First-principles data

Crystal; Space group; Theory; Result
BaLa2Se4; I-42d; HSE; calculated band gap 2.60 eV
phosphorus-doped ZnTe with a dopant concentration of 10^19.87 cm⁻³, grown at 1000 °C and anion share 0.2; -; VASP (PBEsol with hybrid band edges); "log10 of the holes per cm³ 19.77; acceptor level 0.0447 eV; log10 of the compensating charge per cm³ 19.17; supersaturation 0.226 eV"